low-density non-crystalline InGaZnO4 (mass density 5.24 g/cm³), O atom (bonded to 3 Ga and 1 Zn at 1.84 to 2.27 Å), defect-free, quenched sample 6 | LAK on r2SCAN geometries (remark: such values missed their lab check; a learned potential made the glass) | ¹⁷O QCC (C_Q) -2.40 MHz